Calculated properties

Ga replacing In near the interface of an amorphous HfO2 layer on amorphous In2O3, 3.1 Å into the a-In2O3 from interface 1 by hybrid DFT (HSE06) (remark: one site in one model; shallow levels aren't counted) -> stable charge with the Fermi level at the VBM of amorphous In2O3 2 e, stable charge with the Fermi level at the CBM of amorphous In2O3 0.00 e